Computed values

DFT (LDA) predicts that Sn2AgYS4 (P2/m) (+2% [001] uniaxial strain) has a calculated smallest direct gap of 0.820 eV.